6H-CsMnF3, neutral Mn vacancy (V_Mn), Mn-rich / r2SCAN+U / formation energy E_f 4.5 eV